Calculated properties

BiAlO3 (P21/c) by r2SCAN → effective mass of holes at 6° to the bc-plane normal 0.95 m_0, hole mass 6° off the c-axis 2.6 m_0, effective hole mass parallel to b 3.2 m_0
Ra3Sc2AmO9 (P-3m1) by r2SCAN → hole effective mass in the ab plane 2.3 m_0, c-axis hole effective mass 6.7 m_0
Zn4Se3S (R3m) by r2SCAN → hole effective mass in the ab plane 0.53 m_0, c-axis hole effective mass 2.8 m_0
RaRuCl6 (C2/c) by r²SCAN+rVV10 → c-axis hole effective mass 2.5 m_0, effective hole mass parallel to b 4.8 m_0
Sr2ZnAsP (Cmc21) by r²SCAN+rVV10 → hole effective mass along the a axis 0.21 m_0, effective hole mass parallel to b 0.79 m_0, c-axis hole effective mass 1.2 m_0
C18H14N2 (P21) by r²SCAN+rVV10 → c-axis hole effective mass 5.8 m_0, effective hole mass parallel to b 17 m_0
KLi4TlBi2 (P4/mmm) by r2SCAN → hole effective mass in the ab plane 1.2 m_0, c-axis hole effective mass 0.039 m_0
BaAcGaS4 (P21/m) by r²SCAN+rVV10 → effective hole mass parallel to b 0.24 m_0, hole effective mass at 5° from the a axis 3.0 m_0, effective mass of holes at 5° to the ab-plane normal 6.1 m_0
LiTl3U3S8 (R-3m) by r²SCAN+rVV10 → hole effective mass in the ab plane 3.6 m_0
YCrPoO6 (P-31c) by r2SCAN → hole effective mass in the ab plane 2.3 m_0, c-axis hole effective mass 7.3 m_0
K2Zr(AsO4)2 (P-3) by r2SCAN → hole effective mass in the ab plane 13 m_0, c-axis hole effective mass 9.6 m_0
C2H5O3Re (P21/c) by r²SCAN+rVV10 → hole eff. mass (10° from [10−1]) 5.9 m_0, effective hole mass parallel to b 16 m_0, effective mass of holes at 30° to the bc-plane normal 42 m_0